Simulation summary

formula; space group; system; method; result
LaRhGa3; Cmcm, no. 63; neutral Vac_{Ga} defect, Ga-rich; r2SCAN; energy of formation 2.0 eV
Mg15Si; P-6m2; -; r2SCAN; magnetic moment per atom 0.0 μB/atom
Ti2Se; Pnnm, no. 58; -; PBEsol; ΔHf -0.9 eV/atom
VSCl; Pmmn, no. 59; -; HSE06; calculated energy gap 1.8 eV
orthorhombic Sr2ScGaO5; -; -; HSE06; ΔHf -2.9 eV/atom
Pb2IrO6; Pnnm, no. 58; -; r2SCAN; bulk modulus K 86 GPa
Ti2Ni3Cu3; Pmm2, no. 25; -; revTPSS; calculated energy gap 0.0 eV
Bi3InTa12O36; Cm, no. 8; -; r2SCANh; ΔHf -2.8 eV/atom
SbAsSe3; Pnma, no. 62; neutral Vac_{Se} defect, Se-rich; HSE06+D3; energy of formation 1.7 eV
TlMgF3 (thallium magnesium fluoride); P63/mmc, no. 194; -; r2SCAN; V/N 14 A^3/atom
Bi3AsTe3; P21/m, no. 11; -; r2SCAN+rVV10; ΔHf -0.1 eV/atom
PrPdAu; C2/m, no. 12; -; r2SCAN; bulk modulus K 96 GPa
Ti6C3O2; C2/m; -; r2SCAN; "elastic shear modulus 137 GPa; Young's modulus 337 GPa"
CdGaBO4; I-4, no. 82; -; r2SCAN; "elastic shear modulus 51 GPa; Young's modulus 137 GPa"
Ca3Ir2O9; R-3c; -; r2SCAN; magnetic moment per atom 0.0 μB/atom
Ta2N (ditantalum nitride); P4/nmm, no. 129; neutral Vac_{N} defect, N-rich; r2SCAN; energy of formation 2.6 eV